Calculated properties

Crystal, Space group, Functional, Result, measured
ReRhPt, Pnma, DFT (LDA), density 19.25 g/cm³; states at Fermi level 0.61 per eV per atom, -
TcPtB, R3̄m, DFT-r2SCAN, density 14.04 g/cm³; energy above competing phases 46 meV/atom; cohesive energy 6.35 eV/atom; states at Fermi level 0.77 per eV per atom, -
Ba2PtH2S, P-6m2, DFT-r2SCAN, density 5.76 g/cm³; energy above competing phases 71 meV/atom; cohesive energy 4.11 eV/atom, -
K₄BaP₂S, I4/mcm, DFT-r2SCAN, density 2.67 g/cm³; energy above competing phases 80 meV/atom; cohesive energy 2.77 eV/atom, -
SrPo₆Te₂, P4/nmm, DFT-PBEsol, density 8.26 g/cm³; states at Fermi level 0.38 per eV per atom, -
Hg₂CrO₄, P2/c, r2SCAN+rVV10, density 7.00 g/cm³; energy above competing phases 30 meV/atom; cohesive energy 3.59 eV/atom, -
CsLaGeS₄, P2₁, DFT-PBEsol, density 3.94 g/cm³, "CsLaGeS4 (orthorhombic): density 3.938 g/cm³ (single crystal, 100 K, calculated from X-ray cell)"
AuZn₂, Fd3̄m, DFT-r2SCAN, density 12.19 g/cm³; cohesive energy 2.20 eV/atom; states at Fermi level 0.161 per eV per atom, -
Hf₃N₄, R3̄m, r2SCAN+rVV10, density 11.79 g/cm³; cohesive energy 7.48 eV/atom, "Hf3N4 (cubic (c-Hf3N4), I-43d): density 13.06 g/cm³"
CsSb₃Te₂, Cm, DFT-r2SCAN, density 5.51 g/cm³; energy above competing phases 86 meV/atom; cohesive energy 2.49 eV/atom, -
PbBi, Amm2, DFT-r2SCAN, density 10.66 g/cm³; cohesive energy 2.48 eV/atom; states at Fermi level 0.523 per eV per atom, -
CsZn₂Sb₂, I4/mmm, DFT-r2SCAN, density 5.52 g/cm³; energy above competing phases -13 meV/atom; cohesive energy 2.10 eV/atom; states at Fermi level 0.22 per eV per atom, -
SmSiBO₅, P3₁, DFT-r2SCAN, density 5.14 g/cm³; energy above competing phases -10 meV/atom, -
MgTlSb, P4/nmm, r2SCAN+rVV10, density 6.68 g/cm³; energy above competing phases 16 meV/atom; cohesive energy 2.61 eV/atom, -
BaHf₃S₆, C2/m, DFT-PBEsol, density 5.82 g/cm³; states at Fermi level 0.33 per eV per atom, -
Ti2Mo2AlC3, P63/mmc, DFT-r2SCAN, density 6.28 g/cm³; energy above competing phases -13 meV/atom; cohesive energy 6.53 eV/atom; states at Fermi level 0.34 per eV per atom, "density 6.15 g/cm³ (ceramic, 99% dense)"
LiBO₂, P2₁/c, r2SCAN+rVV10, density 2.31 g/cm³; energy above competing phases 32 meV/atom; cohesive energy 5.98 eV/atom, density 2.18 g/cm³
Tl₂CuIn₃S₆, R3m, DFT-r2SCAN, density 6.16 g/cm³; energy above competing phases 37 meV/atom; cohesive energy 3.39 eV/atom, -
Sr₂PtZnGe₂, Pmmn, r2SCAN+rVV10, density 6.69 g/cm³; cohesive energy 4.05 eV/atom; states at Fermi level 0.484 per eV per atom, -
TlAuO₂, Cmcm, vdW-DF-cx, density 8.33 g/cm³; energy above competing phases 164 meV/atom, -
RbTaO₃, R3m, DFT-r2SCAN, density 7.85 g/cm³, -
MgTi₄C₂S, R3̄m, DFT-r2SCAN, density 4.04 g/cm³; energy above competing phases 18 meV/atom; cohesive energy 5.82 eV/atom; states at Fermi level 0.37 per eV per atom, -
Sc₃Mg, P6₃/mmc, DFT-PBEsol, density 2.84 g/cm³; states at Fermi level 1.70 per eV per atom, -
BaC₂O₂N₂, R3̄c, r2SCAN+rVV10, density 3.82 g/cm³; energy above competing phases -22 meV/atom; cohesive energy 6.11 eV/atom, -